[rVV10] MoCrSn2S8 in P3m1 (remark: not the ground state): net moment = 0.17 μB per atom
[DFT-r2SCAN] SnCoCl4F2 in P-1: energy of formation = -1.50 eV per atom
[PET-OMat-S (machine-learned potential)] Y10PN in P2/m, ε_biax = +1% in the (001) plane: lowest optical phonon at the zone centre (negative if imaginary) = 35.84 cm⁻¹
[DFT-r2SCAN] Pb6S2Te3Se in Cm: highest zone-centre vibration of the computed cell = 186.5 cm⁻¹, energy of mixing from Pb3STe2 and Pb3SSe2 in the P-3m1 structure = 5.513 meV/atom
[DFT-r2SCAN] Ga4InP2As3 in R3m, under 4 GPa pressure: volume = 21.7 Å³ per atom
[B3LYP+SOC] CdO in R3m, +1% axial strain in the [0001] direction: calculated smallest direct gap = 1.343 eV, energy relative to the unstrained cell = 0.444 meV/atom, uniaxial stress, positive in tension = 0.852 GPa [measured: unstrained CdO (rocksalt, Fm-3m): smallest direct gap = 2.3 eV (optical band gap)]
[DFT-PBEsol] CuNi4Hf in F-43m: lowest optical phonon at the zone centre (negative if imaginary) = 115.1 cm⁻¹, electron-phonon coupling constant λ = 0.170, electrons' mean free path at 300 K = 8.430 nm
[HSE06+BSE] TaLuO4 in I41/a (remark: doubtful): binding energy of the lowest direct exciton = 0.827 eV, energy of the lowest bright exciton = 5.608 eV, refractive index at 589 nm with excitons = 2.173
[r²SCAN+D4] Cd4S3Se in Pmm2: static permittivity = 9.2
[r²SCAN+D3(BJ)] PdSrH4 in Immm: volume = 12.0 Å³ per atom
[optB88-vdW] Lu2SbTe in R3m: density of states within about 0.2 eV of the Fermi level = 0.596 states/eV per atom, mean Fermi velocity = 3.562 10⁵ m/s
[DFT-PBEsol] InZnAgSeS2 in P1 (remark: doubtful: it relaxed to a cell whose proportions differ from the given one's by over 8%): shear modulus (Hill average) = 19.94 GPa, Young's modulus (Hill average) = 54.11 GPa, highest zone-centre vibration of the computed cell = 336.9 cm⁻¹, energy of mixing from AgZnInS3 and AgZnInSe3 in the Cm structure = 3.785 meV/atom, Poisson's ratio (Hill average) = 0.357, longitudinal speed of sound in a polycrystal = 4.174 km/s
[DFT-r2SCAN] MoCuO4-III, ε_biax = -4.5% in the (010) plane (remark: not the ground state; doubtful: two programs disagree under PBEsol): largest spin moment on one atom = 0.684 μB, energy relative to the unstrained cell = 31.38 meV/atom
[DFT-r2SCAN] monoclinic TaBiBa2O6, ε_biax = +2% in the (100) plane (remark: without LO-TO splitting): top optical phonon = 753 cm⁻¹
[SevenNet-l3i5 (machine-learned potential)] RhMoW6 in Cmmm: shear modulus (Hill average) = 80.52 GPa, Young's modulus (Hill average) = 221.1 GPa, Poisson's ratio (Hill average) = 0.372, longitudinal speed of sound in a polycrystal = 4.843 km/s, transverse speed of sound in a polycrystal = 2.183 km/s, elastic Debye temperature = 290.9 K
[DFT-r2SCAN] V3Zr3SiAs2 in P-62m: density of states within about 0.2 eV of the Fermi level = 0.387 states/eV per atom, spin polarisation near the Fermi level = 7.01 %, largest spin moment on one atom = 1.496 μB
[PET-MAD-S 1.6 (machine-learned potential)] SnHfGe2O8 in Cmm2: bulk modulus = 223 GPa
[DFT-PBEsol] ZrHfLa2N2O4 in C2: energy of formation = -2.87 eV per atom
[MACE-MPA-0 (machine-learned potential)] GaAu2Y3 in P4/mmm: lowest optical phonon at the zone centre (negative if imaginary) = 41.96 cm⁻¹
[HSEsol] V2Sn in I4/mmm: calculated band gap = 0.00 eV
[PET-OMAD-S (machine-learned potential)] RhAgS2 in P-3m1 (remark: without LO-TO splitting): top optical phonon = 303 cm⁻¹
[DSH] H2P2ZrO6 in P-3m1: calculated band gap = 8.49 eV
[DFT-r2SCAN] Ti2Ge in P63/mmc: lowest optical phonon at the zone centre (negative if imaginary) = 129.9 cm⁻¹
[DFT-r2SCAN] Nowotny–Juza CdLiP: volume = 18.9 Å³ per atom
[PET-OMat-S (machine-learned potential)] Ga4HgZnAg2Sm2 in C222: lowest optical phonon at the zone centre (negative if imaginary) = 41.57 cm⁻¹
[DFT-HSE06] LuBaO6Br in P312, at the lattice parameters of BaLuO6I: calculated smallest direct gap = 2.750 eV
[DFT-r2SCAN] β-TiAl2O5, -2% axial strain in the [001] direction: longest distance from Ti to its first shell of neighbours = 2.108 Å, mean transverse strain = 0.514 %
[vdW-DF2] Al9WMo2 in Fmmm: calculated band gap = 0.00 eV
[WC] KCl2 in I4/mmm: lowest optical phonon at the zone centre (negative if imaginary) = 34.16 cm⁻¹
[DFT-PBEsol] PtPdK4H4 in Cmmm: lowest optical phonon at the zone centre (negative if imaginary) = 35.74 cm⁻¹
[DFT-r2SCAN] Al4InSb5 in R3m: energy of formation = -0.25 eV per atom
[DFT-r2SCAN] ZnHgMg2Te4 in Pmm2, ε_biax = +0.8% in the (100) plane: calculated band gap = 1.33 eV